DFT results

Within r2SCAN shifted to the HSE06 gap, SrYF5 (C2/c) is found to have a static refractive index n(0) of 1.52, an ion-clamped dielectric constant of 2.31, a real part of the complex refractive index at 589 nm of 1.53, an optical anisotropy Δn in the long-wavelength limit of 0.020, a birefringence at 589 nm of 0.021 and an Abbe's number of 100. VCu5Au6 (Immm) was studied in r2SCAN, where its V 3d partial density of states at the Fermi level per eV per V atom equals 1.19, its Cu 3d partial density of states at the Fermi level per eV per Cu atom equals 0.094 and its Au 5d partial density of states at the Fermi level per eV per Au atom equals 0.083. Within r2SCAN, V2MoCr (R-3m) is found to have a reflectivity for light of wavelength 450 nm of 58 %, a reflectivity for light of wavelength 550 nm of 59 %, a reflectivity for light of wavelength 633 nm of 58 % and a reflectivity for light of wavelength 650 nm of 58 %. Within r2SCAN, TiTa2Cr (P4/mmm) is found to have a reflectivity for light of wavelength 450 nm of 52 %, a reflectivity for light of wavelength 550 nm of 52 %, a reflectivity for light of wavelength 633 nm of 54 % and a reflectivity for light of wavelength 650 nm of 54 %. Within r2SCAN, ZrCuAs2 (I4/mmm) is found to have a theoretical electronic band gap of 0.00 eV. KPrP4O12 (P21) was studied in r2SCAN, where its E_form equals -2.65 eV/atom. Y2IrPtSi4 (Amm2) was studied in r2SCAN, where its average atomic basin volume of yttrium from Bader analysis equals 15.2 Å³, its average atomic basin volume of iridium from Bader analysis equals 26.0 Å³, its average atomic basin volume of platinum from Bader analysis equals 25.6 Å³ and its average atomic basin volume of silicon from Bader analysis equals 15.5 Å³. Within r2SCAN, CaNi2P4 (Fddd) is found to have a mean atoms-in-molecules (AIM) charge on Ca of 1.47 e, a mean atoms-in-molecules (AIM) charge on Ni of 0.04 e and a mean atoms-in-molecules (AIM) charge on P of -0.39 e. Within r2SCAN+rVV10, Tl2ZrI4Cl2 (C2/m) is found to have a convex hull distance ΔE_hull of 10 meV atom⁻¹, a cohesive energy of 3.35 eV/atom, a density of 5.71 g/cm3 and a ΔEf with SOC of -1.181 eV/atom. Within r2SCAN, CaCu2AgAs2 (P-3m1) is found to have a ħω_p (intraband, unscreened) of 3.46 eV, a lowest bare plasma energy over all polarisations of 2.09 eV, a ħω of the lowest plasmon of 14.14 eV, an absorptance averaged over the solar spectrum in the opaque limit of 55 %, a luminous transmittance of a 10 nm thick film of 40 % and a bandwidth of hyperbolic dispersion of 0.41 eV. Within r2SCAN+rVV10, polonium monosulfide (PoS) (P1) is found to have a me* of 0.50 m0. ordered Ni3Ge0.2Si0.8 (P4/mmm) was studied in r2SCAN, where its E_form equals -0.40 eV/atom. Within r2SCAN, Hf2Pt9In (P4/mmm) is found to have a plasma energy of 2.76 eV, a √⟨v_F²⟩ of 3.69 ×10⁵ m/s, a resistivity–mean free path product (ρλ) of 26.6 ×10⁻¹⁶ Ω m², a smallest intraband plasma frequency of 2.37 eV, a largest principal plasma frequency of 2.93 eV and a best-axis ρλ of 24.0 ×10⁻¹⁶ Ω m². Mo12Al3Si (Pmmm) was studied in r2SCAN, where its average atomic basin volume of molybdenum from Bader analysis equals 16.6 Å³, its average atomic basin volume of aluminum from Bader analysis equals 8.4 Å³ and its average atomic basin volume of silicon from Bader analysis equals 15.0 Å³. Within r2SCAN, Ba2RhGa7 (P-4m2) is found to have a mean atomic volume of 21.8 Å^3/atom. PtVS2 (P63/mmc) was studied in r2SCAN, where its E_form equals -0.82 eV/atom.